Computed values

Compound	Space group	Case	Method	Remark	Result
Y4ZnGa3	Imm2	(100) face, 6.0 Å thick layer	r2SCAN+rVV10	-	surface energy 1.4 J/m²
PbSn2ZnS4	Cm	-	PBEsol+D3(BJ)	-	theoretical widest gap near the Fermi level 1.035 eV; theoretical gap between filled and empty levels 1.035 eV
ZnSnPAs	I212121	Ge-for-As substitution, 1 in every 8 substituted	hybrid DFT (HSE06)	doubtful: the run may have ended in a false, metastable or unconverged electronic or spin state	theoretical widest gap near the Fermi level 0.710 eV
GaGe2Bi	I-42d	(110) face, 4.2 Å thick layer	HSEsol	doubtful: it includes the strain energy of another functional's geometry	surface energy 0.7 J/m²
MnCoPd6	P4/mmm	neutral Pd vacancy (next to 4 Co and 8 Pd), 32-atom supercell	DFT (r2SCAN)	-	mean outward shift of the defect site's first shell of neighbours -0.048 Å; largest shift of a host atom 0.088 Å
SiS2	Pna21	(010) surface, 11.6 Å film	DFT (r2SCAN)	-	surface energy 0.6 J/m²
Y2ZrIr3	P63/mmc	(10-10) face, 4.9 Å thick layer	PET-OMat-S (machine-learned potential)	-	surface energy 1.6 J/m²
Hg4SeSTe2	C2	-	DFT (r2SCAN)	-	volume 32 Å³ per atom
Zr8C3N2	C2/m	-	DFT (LDA)	-	density of states within about 0.4 eV of the Fermi level 0.413 states/eV per atom
BeCdZn2S4	Cm	Cl-for-S substitution (site 1 of 8), 1 in every 16 substituted	TM	doubtful: the moment doesn't fit the electron count, so bands are partly filled on this k-mesh	theoretical widest gap near the Fermi level 1.136 eV; theoretical gap between filled and empty levels 0.000 eV
Bi2Ti2O7	C2/m	(110) surface, 11.2 Å film	r2SCAN+D3(BJ)	-	surface energy 0.7 J/m²
NiS6F2	C2/m	sheet, 1 layer	TASK	not the ground state	largest spin moment on one atom 1.665 μB
WIr2Rh	Amm2	neutral W vacancy (site 1 of 2), 32-atom supercell	rMS-RPBEl	-	density of states within about 0.4 eV of the Fermi level 0.586 states/eV per atom
Ga3Al4P6As	Cm	In-for-Ga substitution (site 1 of 3), 1 in every 9 substituted	hybrid DFT (HSE06)	-	theoretical widest gap near the Fermi level 2.192 eV; theoretical gap between filled and empty levels 2.192 eV
Pd3Pt2NiGe3	Pm	Ir-for-Pt substitution (4-fold site), 1 in every 8 substituted	DFT (r2SCAN)	-	substitution energy 0.6 eV
Ti4N3	I4/mmm	-	AM05	-	energy of formation -1.8 eV per atom
ordered Sn0.25Ge0.75Te	Amm2	-	revTPSS	doubtful: it includes the strain energy of another functional's geometry	energy of mixing from GeTe and SnTe in the I4/mmm structure 9.434 meV/atom
LaAl3Si	I4mm	Ge-for-Al substitution (5-fold site), 1 in every 15 substituted	vdW-DF-cx	doubtful: it includes the strain energy of another functional's geometry	substitution energy -0.2 eV
Ba4CuAu2Zn	Cm	-	DFT (LDA)	-	density of states within about 0.4 eV of the Fermi level 0.754 states/eV per atom
Pb4S2SeTe	C2/m	(100) surface, 7.0 Å film	PET-OMat-S (machine-learned potential)	-	surface energy 0.5 J/m²
CoAs2O6	P-31m	(11-20) face, 7.2 Å thick layer	PBEsol+SOC	not the ground state	largest spin moment on one atom 2.590 μB; largest orbital moment on one atom, in size 0.264 μB
HfNi3Zn2	P-3m1	(10-10) face, 10.8 Å thick layer	DFT (r2SCAN)	-	work function 3.8 eV
BaSr3Pd	I4mm	(100) face, 9.1 Å thick layer	hybrid DFT (HSE06)	-	density of states within about 0.2 eV of the Fermi level 0.602 states/eV per atom
Sc3RuGa2Al3	P-62m	-	r2SCAN+SOC	-	volume 18 Å³ per atom